DFT results

We ran DFT-HSE06 on the (11-20) face of rhombohedral ordered In₀.₅Ga₀.₅S₀.₂₅Te₀.₇₅ [R3m] (10.4 Å thick layer) and found that its calculated energy band gap is 0.0 eV.
When the (110) face of cubic AuZnGe [F-43m] (6.4 Å thick layer) is calculated with DFT-HSE06, the calculated energy band gap is 0.0 eV.
We ran DFT-HSE06 on a 2D sheet of monoclinic CdMn₂Br₆ [C2/m] (layer count 1) and found that its calculated energy band gap is 4.2 eV.
We ran DFT-r2SCAN on Cu2HfSe3 [C2/m] and found that its calculated energy band gap is 0.7 eV.
When a (11-20)-oriented slab of LiYbPb (thickness ≈ 10 Å, Au substituted for the outermost Li) is calculated with DFT-HSE06, the calculated energy band gap is 0.0 eV.
We ran HSE06+D3(BJ) on Po6Bi4As2Se3 [C2/m] and found that its calculated energy band gap is 0.3 eV.
When the (001) face of triclinic Mg₂CuAs₂O₈ [P-1] (6.2 Å thick layer) is calculated with HISS, the calculated energy band gap is 5.1 eV.
When the (11-20) face of trigonal RaPbTeO₆ [P312] (5.5 Å thick layer) is calculated with DFT-HSE06, the calculated energy band gap is 3.4 eV.
We ran DFT-r2SCAN on NiV2Se4 [C2/m] and found that its calculated energy band gap is 0.0 eV.
When a 2D sheet of monoclinic Sb₆S₃Se₂Te₄ [Cm] (layer count 1) is calculated with DFT (LDA), the calculated energy band gap is 0.5 eV.
When the (110) face of tetragonal ordered Sn₀.₈Ge₀.₂Se [I4] (13.1 Å thick layer) is calculated with MVS, the calculated energy band gap is 0.8 eV.
When the (010) surface of IrCoNiAl3 [Amm2] (6.2 Å film) is calculated with PBEsol+DMFT, the calculated energy band gap is 0.0 eV.